First-principles data

gas-phase dissociative ionization e⁻ + n-C5H12 → CH3CH2CH2CH2CH2⁺ (rearranged) + H + 2 e⁻, parent molecule: pentane by PBE0-D3(BJ)//ωB97X-D3(BJ) → thermochemical threshold energy at 0 K 11.04 eV
gas-phase dissociative ionization e⁻ + SiH2(SMe2) → SiH(SMe2) + H⁺ + 2 e⁻ by r2SCAN-D4//ωB97X-D3(BJ) (remark: not checked against measurements) → thermochemical threshold energy at 0 K 16.70 eV
gas-phase ion-pair formation e⁻ + HfCl3(acac) → HfCl2(acac)⁺ + Cl⁻ + e⁻, acac: acetylacetonato by B2GP-PLYP-D3(BJ)//ωB97X-D3(BJ) (remark: not checked against measurements) → thermochemical threshold energy at 0 K 6.93 eV
dipolar dissociation (DD) channel e⁻ + WF$_3$Cl → Cl⁻ + [WF$_3$]⁺ + e⁻ (gas phase) by B2GP-PLYP-D3(BJ)//ωB97X-D3(BJ) (remark: not checked against measurements; a ground state's spin is unsure) → thermochemical threshold energy at 0 K 8.81 eV